Cl-adsorbed β-Si₃N₄(101̄0) (13.6 atoms/nm² added to the pristine surface), A = 1.32 nm² per surface cell | r2SCAN+rVV10 (remark: a rebuilt layer, which a real surface needn't reach) | mean Bader charge of added Cl bonded to 1 Si: -0.78 e | average Cl–Si distance for added Cl with 1 bonded Si neighbours: 2.029 angstrom
initially bare a-Al₂O₃ with 0.9 HCl adsorbed per nm², A = 1.11 nm² per surface cell | r2SCAN+rVV10 (remark: a rebuilt layer, which a real surface needn't reach; one patch of a glass that a learned potential made) | mean Bader charge of added Cl bonded to 1 Al: -0.85 e | average Cl–Al distance for added Cl with 1 bonded Al neighbours: 2.103 angstrom
α-quartz SiO₂(0001) slab with 4.9 HF adsorbed per nm² of its initially bare, Si–O–Si-bridged face, A = 1.44 nm² per surface cell | r2SCAN+rVV10 (remark: a rebuilt layer, which a real surface needn't reach) | mean Bader charge of added H bonded to 1 O: 0.64 e | average H–O distance for added H with 1 bonded O neighbours: 0.970 angstrom
initially bare rutile TiO2(110), after adsorbing 2.6 HF per nm², 1.15 nm² cell | r2SCAN+rVV10 (remark: a rebuilt layer, which a real surface needn't reach; sensitive to the slab's thickness) | mean Bader charge of added F bonded to 1 Ti: -0.64 e | average F–Ti distance for added F with 1 bonded Ti neighbours: 1.798 angstrom
Si(111):H with one H on every top-layer Si atom, after uptake of 5.2 HCl per nm², A = 1.15 nm² per surface cell | r2SCAN+rVV10 (remark: a rebuilt layer, which a real surface needn't reach) | mean Bader charge of added H bonded to 1 Si: -0.66 e | average H–Si distance for added H with 1 bonded Si neighbours: 1.484 angstrom
hydroxylated wurtzite ZnO(0001) with 5.6 bridging OH per nm², after replacing 5.5 OH per nm² by Cl, A = 1.08 nm² per surface cell | r2SCAN+rVV10 (remark: the polar slab has an unscreened field) | mean Bader charge of added Cl bonded to 2 Zn: -0.63 e | average Cl–Zn distance for added Cl with 2 bonded Zn neighbours: 2.392 angstrom
a rearranged form of bare monoclinic HfO2(001), after adsorbing 0.9 HF per nm², 1.05 nm² cell | r2SCAN+rVV10 | mean Bader charge of added H bonded to 1 O: 0.66 e | average H–O distance for added H with 1 bonded O neighbours: 0.974 angstrom
Mo(110) surface carrying 1.2 adsorbed sulfur atoms per nm², with no termination before adsorption, A = 0.84 nm² per surface cell | r2SCAN+rVV10 | mean Bader charge of added S bonded to 4 Mo: -0.90 e | average S–Mo distance for added S with 4 bonded Mo neighbours: 2.566 angstrom